Calculated properties

- phosphorus-doped R3m InGaZnO₄ with a dopant concentration of 1.4×10²¹ cm⁻³ (11.1% of the indium sites), crystal with Ga and Zn in separate layers, periodic array of neutral dopants, at the undoped r2SCAN lattice, third-lowest competing form, site symmetry m: r2SCAN (remark: not checked against measurements) energy relative to the preferred form with site symmetry m 0.96 eV, mean nearest-neighbour distance of phosphorus 1.788 Å, shortest P nearest-neighbor distance 1.782 Å, max. P NN distance 1.813 Å, P off-centering distance 0.02 Å
- arsenic-doped R3m InGaZnO₄ with a dopant concentration of 1.4×10²¹ cm⁻³ (11.1% of the indium sites), crystal with Ga and Zn in separate layers, periodic array of neutral dopants, at the undoped r2SCAN lattice, second-lowest competing form, site symmetry m: r2SCAN (remark: not checked against measurements) energy relative to the preferred form with site symmetry m 0.04 eV, mean nearest-neighbour distance of arsenic 2.177 Å, shortest As nearest-neighbor distance 1.968 Å, max. As NN distance 2.402 Å, As off-centering distance 0.07 Å